At the PET-OMat-S (machine-learned potential) level, the (101) CaTaGe surface (P4/nmm, tetragonal) (3.6 Å film) shows a surface formation energy of 1.5 J m⁻².
At the r²SCAN+SOC level, the (100) MgNb2S4 surface (Pnnm, orthorhombic) (11.5 Å film) (remark: doubtful: it includes the strain energy of another functional's geometry) shows a surface formation energy of 1.6 J m⁻².
According to r²SCAN, the (110) TiPdSi surface (Pnma, orthorhombic) (6.4 Å film) has a surface formation energy of 2.2 J m⁻².
According to MEAM (force field), the (010) surface of Ni7Al3 (C2/m) (3.6 Å film) has a surface formation energy of 1.7 J m⁻².
According to SG4, the (110) Sc3Rh surface (Pnma, orthorhombic) (7.8 Å film) (remark: doubtful: it includes the strain energy of another functional's geometry) has a surface formation energy of 1.5 J m⁻².
According to vdW-DF2, the (001) Rh4InSn6 surface (I-42m, tetragonal) (9.7 Å film) (remark: doubtful: it includes the strain energy of another functional's geometry) has a surface formation energy of 0.5 J m⁻².
According to GGA-PBEsol, the (110) Ti2CoGa surface (P4/mmm, tetragonal) (5.9 Å film) has a surface formation energy of 1.8 J m⁻².
According to GGA-PBEsol, the (100) SrMg2PtIn surface (I4mm, tetragonal) (10.9 Å film) has a surface formation energy of 0.8 J m⁻².
According to GGA-PBEsol, the (001) surface of Sc3Ag2Ga4 (C2/m) (7.3 Å film) has a surface formation energy of 1.2 J m⁻².
According to vdW-DF-cx, the (100) Ag2Sn surface (I4/mmm, tetragonal) (9.1 Å film) (remark: doubtful: it includes the strain energy of another functional's geometry) has a surface formation energy of 0.9 J m⁻².
At the r²SCAN level, the (10-11) Ba2SrSb2 surface (P-3m1, trigonal) (12.3 Å film) shows a surface formation energy of 0.4 J m⁻².
According to PET-OMAD-S (machine-learned potential), the (11-20) ordered In0.5Al0.5P0.25As0.75 surface (P3m1, trigonal) (10.3 Å film) has a surface formation energy of 0.5 J m⁻².
At the optB86b-vdW level, the (10-10) surface of Mg4Rh2Ag3 (P-3m1) (7.7 Å film) (remark: doubtful: it includes the strain energy of another functional's geometry) shows a surface formation energy of 1.6 J m⁻².
At the GGA-PBEsol level, the (100) Zr2Pt2Ga surface (C2/c, monoclinic) (4.4 Å film) shows a surface formation energy of 1.9 J m⁻².
At the GGA-PBEsol level, the (110) CoNi2Ga3 surface (P4/mmm, tetragonal) (8.0 Å film) shows a surface formation energy of 1.4 J m⁻².
At the LDA level, the (001) face of platinum disulfide (PtS2) (Fd-3m, cubic) (7.5 Å film) (remark: doubtful: it includes the strain energy of another functional's geometry) shows a surface formation energy of 1.0 J m⁻².
According to r²SCAN, the (001) V6Mo2Mn surface (C2/m, monoclinic) (12.6 Å film) has a surface formation energy of 3.2 J m⁻².
According to r²SCAN, the (110) TiTaIr2 surface (P4/mmm, tetragonal) (4.1 Å film) has a surface formation energy of 2.7 J m⁻².
At the HSE06 level, the (100) YPt5Al2 surface (I4/mmm, tetragonal) (6.1 Å film) (remark: doubtful: it includes the strain energy of another functional's geometry) shows a surface formation energy of 1.8 J m⁻².
At the GGA-PBEsol level, the (110) CoPt3 surface (Pmmm, orthorhombic) (8.8 Å film) shows a surface formation energy of 1.9 J m⁻².
At the BEEF-vdW level, the (010) surface of IrBiSe (P21/c) (9.5 Å film) (remark: doubtful: it includes the strain energy of another functional's geometry) shows a surface formation energy of 0.9 J m⁻².
At the LDA level, the (001) surface of YRu4P2 (P42/mnm) (9.4 Å film) (remark: doubtful: it includes the strain energy of another functional's geometry) shows a surface formation energy of 2.7 J m⁻².
According to rev-vdW-DF2, the (100) Sr3Al2Sn2 surface (Immm, orthorhombic) (11.1 Å film) (remark: doubtful: it includes the strain energy of another functional's geometry) has a surface formation energy of 0.9 J m⁻².
According to GGA-PBEsol, the (100) surface of MgLaPd2Al (P4/nmm) (8.5 Å film) has a surface formation energy of 1.1 J m⁻².